First-principles data

We ran DFT-PBEsol on Ag2ZnCl4 (No. 39) (remark: doubtful) and found that its reciprocal of the direction-averaged inverse hole effective mass is 2.603 mₑ.
When Li2HgGeTe2S2 (No. 5) is calculated with DFT-PBEsol (remark: doubtful), the reciprocal of the direction-averaged inverse hole effective mass is 0.323 mₑ.
When NaRhS2 (No. 166) is calculated with DFT-r2SCAN, the reciprocal of the direction-averaged inverse hole effective mass is 1.394 mₑ.
We ran AM05 on In3Al3P4As2 (No. 156) (biaxial ε_∥ = +2%, (0001) plane) and found that its reciprocal of the direction-averaged inverse hole effective mass is 0.225 mₑ.
When Zn2SnGeP4 (C2) (C2 order) is calculated with DFT-PBEsol, the reciprocal of the direction-averaged inverse hole effective mass is 0.182 mₑ and the E − E(I-4 ordering) is 3.153 meV per atom.
We ran DFT-r2SCAN on AlB2P2Sb (No. 156) and found that its reciprocal of the direction-averaged inverse hole effective mass is 0.277 mₑ.
We ran r²SCAN+D4 on C10H10F6IN2P (C2/m) (-1% biaxial strain in the (100) plane) (remark: doubtful) and found that its reciprocal of the direction-averaged inverse hole effective mass is 1.709 mₑ.
When C9H10As2 (No. 4) is calculated with rVV10 (remark: doubtful), the reciprocal of the direction-averaged inverse hole effective mass is 3.139 mₑ.
As measured, unstrained As2Te3 (C2/m) has a hole mass of 0.5 m_e. When monoclinic arsenic telluride (strained +1.5% in shear between [001] and [010]) is calculated with r²SCAN+D3(BJ) (remark: doubtful), the reciprocal of the direction-averaged inverse hole effective mass is 0.152 mₑ.
We ran vdW-DF2 on ScInS2 (No. 160) and found that its reciprocal of the direction-averaged inverse hole effective mass is 0.371 mₑ.
When YLuSi2O7 (No. 5) is calculated with LMBJ, the reciprocal of the direction-averaged inverse hole effective mass is 4.292 mₑ.
We ran DFT (LDA) on Sr2HfS4 (No. 55) and found that its reciprocal of the direction-averaged inverse hole effective mass is 0.575 mₑ.
When LaSiNbO6 (No. 163) is calculated with WC (remark: doubtful), the reciprocal of the direction-averaged inverse hole effective mass is 1.180 mₑ.
When Y3Al3In2N8 (P2/m) is calculated with LAK, the reciprocal of the direction-averaged inverse hole effective mass is 0.709 mₑ.
We ran GAM on MgPbP2 (No. 122) and found that its reciprocal of the direction-averaged inverse hole effective mass is 0.244 mₑ and its median optical transition energy is 2.875 eV.
We ran DFT-PBEsol on CuAu-type InGaP2 (biaxial ε_∥ = -2.4%, (001) plane) and found that its reciprocal of the direction-averaged inverse hole effective mass is 0.168 mₑ, its strain energy is 9.588 meV per atom and its average in-plane stress (tensile positive) is -2.853 GPa.
When Zn2Cd3S3Se2 (No. 160) is calculated with SOGGA, the reciprocal of the direction-averaged inverse hole effective mass is 0.248 mₑ.
When InAl4PAs4 (No. 160) is calculated with DFT-r2SCAN, the reciprocal of the direction-averaged inverse hole effective mass is 0.292 mₑ.
We ran DFT-r2SCAN on plutonium trichloride (No. 194) (remark: doubtful) and found that its reciprocal of the direction-averaged inverse hole effective mass is 3.795 mₑ.
When C8H18N2Se4 (No. 12) is calculated with r²SCAN+D3(BJ), the reciprocal of the direction-averaged inverse hole effective mass is 2.338 mₑ.
When SiP2O6F2 (P-3) (-1.5% biaxial strain in the (0001) plane) is calculated with DFT (LDA) (remark: doubtful), the reciprocal of the direction-averaged inverse hole effective mass is 2.815 mₑ.
When C18H16O4S2 (No. 14) is calculated with HLE16 (remark: doubtful), the reciprocal of the direction-averaged inverse hole effective mass is 8.792 mₑ.
We ran r²SCAN+D3(BJ) on Al2H2FBr3 (No. 156) and found that its reciprocal of the direction-averaged inverse hole effective mass is 1.392 mₑ.
We ran rev-vdW-DF2 on In3GaS4 (No. 8) (biaxial ε_∥ = -1%, (100) plane) and found that its reciprocal of the direction-averaged inverse hole effective mass is 0.277 mₑ, its strain energy is 1.637 meV per atom and its average in-plane stress (tensile positive) is -0.969 GPa.